Calculated properties

C on Si's site near the interface of nitrided SiO2 on 4H-SiC(11-20) (2.3 Å into the 4H-SiC from interface 2, at a site bonded to 3 C + 1 N) was studied in TASK (remark: one site in one model; shallow levels aren't counted), where its thermodynamically stable charge state with EF at the 4H-SiC valence band maximum equals 0.00 e and its stable charge state for EF at the 4H-SiC conduction band minimum equals -1 e.